Calculated properties

- AgGaGeS4 in I-4, #82: DFT (PBEsol) hole mass (harmonic mean over directions) 1.412 m_e, shear modulus (Hill average) 19.74 GPa, Young's modulus (Hill average) 50.66 GPa, elastic constant C11 56.79 GPa, elastic constant C12 21.49 GPa
- Cs2SrCaI2Br4 in I4/mmm, #139: LDA+U hole mass (harmonic mean over directions) 1.286 m_e
- InScGaY2N5 in Cm: DFT (PBEsol) hole mass (harmonic mean over directions) 3.554 m_e, shear modulus (Hill average) 35.55 GPa, Young's modulus (Hill average) 97.87 GPa, Poisson's ratio (Hill average) 0.377, longitudinal speed of sound in a polycrystal 5.870 km/s
- Cd6S5Te in P3m1, #156: DFT (r2SCAN) (remark: doubtful: the gap is so narrow that the bands may be inverted) hole mass (harmonic mean over directions) 0.305 m_e
- InGa3Sb4 in Pm, #6: hybrid DFT (HSE06) hole mass (harmonic mean over directions) 0.075 m_e
- SrAgAsO4 in Cmcm, #63: DFT (PBEsol) hole mass (harmonic mean over directions) 1.441 m_e, shear modulus (Hill average) 24.57 GPa, Young's modulus (Hill average) 67.32 GPa, Poisson's ratio (Hill average) 0.370, longitudinal speed of sound in a polycrystal 4.738 km/s, transverse speed of sound in a polycrystal 2.153 km/s
- BeAg2SiS4 in I-42m: DFT (PBEsol) (remark: doubtful) hole mass (harmonic mean over directions) 0.474 m_e
- YAuOS in Cmme, #67: DFT (r2SCAN) (remark: doubtful) hole mass (harmonic mean over directions) 0.333 m_e
- NaGaSbH in P3m1, #156: vdW-DF2 hole mass (harmonic mean over directions) 0.069 m_e
- K2InScS4 in P-3m1, #164: hybrid DFT (HSE06) (remark: doubtful) hole mass (harmonic mean over directions) 0.583 m_e
- BaSeCl in Immm, #71: DFT (r2SCAN) (remark: doubtful) hole mass (harmonic mean over directions) 1.630 m_e
- BaMgTe2 in R-3m, #166: DFT (PBEsol) hole mass (harmonic mean over directions) 0.280 m_e, shear modulus (Hill average) 18.36 GPa, Young's modulus (Hill average) 47.70 GPa, elastic constant C11 59.04 GPa, elastic constant C12 28.40 GPa
- Sr2SnO3F2 in P4/nmm, #129: DFT (r2SCAN) hole mass (harmonic mean over directions) 1.424 m_e
- InSnI3 in C2/m, #12: DFT (r2SCAN) hole mass (harmonic mean over directions) 0.500 m_e
- HfZrS3Se in Cm: r²SCAN+D3(BJ) hole mass (harmonic mean over directions) 0.745 m_e
- SrZn2P2 in P-3m1, #164: PBEsol+SOC hole mass (harmonic mean over directions) 0.216 m_e
- Li4HfS4 in I-42m, #121: DFT (r2SCAN) hole mass (harmonic mean over directions) 1.615 m_e
- Ba2CaZnC4O12 in Pm, #6: DFT (r2SCAN) (remark: doubtful) hole mass (harmonic mean over directions) 2.515 m_e
- K2Au2SeS3 in Amm2, #38: TASK hole mass (harmonic mean over directions) 1.973 m_e
- Ba2CN2Cl2 in C2/m, #12: DFT (PBEsol) (remark: doubtful) hole mass (harmonic mean over directions) 4.995 m_e
- NaIrS2 in R3m, #160: mBJ hole mass (harmonic mean over directions) 1.157 m_e
- In2STeSe in Cc, #9: r²SCAN-L (remark: doubtful) hole mass (harmonic mean over directions) 0.549 m_e
- K2CdSiSe4 in I-42m, #121: DFT (r2SCAN) hole mass (harmonic mean over directions) 1.278 m_e
- GeAlGaO4 in Cc, #9: r²SCAN+rVV10 hole mass (harmonic mean over directions) 1.989 m_e, energy of mixing from GeGa2O4 and GeAl2O4 in the Ama2 structure 2.709 meV/atom
- ZrGeO4 in Cmmm, #65: WC hole mass (harmonic mean over directions) 1.686 m_e
- CuAl2PS2 in I-4m2, #119: LAK hole mass (harmonic mean over directions) 0.882 m_e
- SnSi5P6 in Cm, #8: DFT (r2SCAN) hole mass (harmonic mean over directions) 0.395 m_e
- CaCd2C3N6 in C2/m, #12: mTASK hole mass (harmonic mean over directions) 1.335 m_e
- CdSnO3 in R3c, #161: DFT (PBEsol) hole mass (harmonic mean over directions) 2.067 m_e, shear modulus (Hill average) 72.10 GPa, Young's modulus (Hill average) 188.6 GPa, energy relative to the R-3 structure 20.89 meV/atom, Poisson's ratio (Hill average) 0.308
- Ga4PAs2Sb in I-4: TASK hole mass (harmonic mean over directions) 0.152 m_e
- Ba5Sb2OSe in P4/mmm, #123: AM05 hole mass (harmonic mean over directions) 0.220 m_e, shear modulus (Hill average) 21.59 GPa, Young's modulus (Hill average) 54.14 GPa, elastic constant C11 72.33 GPa, elastic constant C12 19.61 GPa
- LaAuS2 in P21/m, #11: DFT (r2SCAN) (remark: doubtful) hole mass (harmonic mean over directions) 0.412 m_e